We ran r²SCAN+rVV10 on AgMg(110) on top of PtCoO₂(011̄2) (remark: this method failed its lab check) and found that its work of interfacial separation per unit area is 2.25 J m-2, its metal–substrate work of adhesion W_a (not exceeding 2σ_metal) is 2.18 J m-2 and its θ_c is 0 degrees.